Calculated properties

Calculations on zinc telluride (Pnma) with r²SCAN yield a computed band gap of 1.22 eV. Measurements on ZnTe (F-43m) find a band gap of 2.26 eV (bulk).

Calculations on HfCrNSe2 (P321) with r²SCAN+rVV10 yield a volume of 17.3 Å³ per atom.